Within r2SCAN+D4, BiI6Y in P312, #149 is found to have a formation energy of -1.08 eV/atom.
Within GGA-PBE, TiAl2Si in I-4m2 is found to have a formation energy of -0.40 eV/atom.
Within r2SCAN+rVV10, ordered Hg0.75Zn0.25Te in I-42m, #121 is found to have a formation energy of -0.25 eV/atom.
RbMg8Se8Br in Pmc21 was studied in r²SCAN, where its formation energy equals -1.51 eV/atom.